[SevenNet-l3i5 (machine-learned potential)] MgNdCo₂P₂ (P-3m1) (remark: without LO-TO splitting): highest-frequency Γ mode without LO–TO splitting = 350 cm-1
[PBEsol] AuAlS2 (I-42d) (remark: without LO-TO splitting): highest-frequency Γ mode without LO–TO splitting = 438 cm-1
[PBEsol] MnCo₂Zn₄ (R-3m) (remark: doubtful: the cells may differ in a second way, such as a distortion that only some of them made, so their differences needn't come from the stated change; without LO-TO splitting): highest-frequency Γ mode without LO–TO splitting = 273 cm-1
[PBEsol] Ta8Al (I4/mmm) (remark: without LO-TO splitting): highest-frequency Γ mode without LO–TO splitting = 300 cm-1